First-principles data

Within DFT (PBE), delta-tungsten mononitride (space group P6̄m2) (remark: without LO-TO splitting) is found to have a highest Γ-point phonon frequency of 458 cm-1. Within PET-OMAD-S (machine-learned potential), IrCuAl₄ (space group P4/mmm) (remark: without LO-TO splitting) is found to have a highest Γ-point phonon frequency of 393 cm-1.